Computed values

Q: What does RPBE on rescaled r2SCAN geometries (VASP) give for Ru_Al at the ISF on the (111) plane in Al in Fm$\bar{3}$m (remark: not checked against measurements; the reference site may not be converged)?
A: The ΔE$_{seg}$ (site adjacent to the fault plane, nearest position, negative = segregation favored) is 0.107 eV and the ΔE$_{seg}$ (most favorable site near the fault, negative = segregation favored) is -0.087 eV.